{"formula": "Tl₂Zr₃OF₁₂", "sg": "#166", "xc": "r²SCAN", "me* [m_0]": 33.00}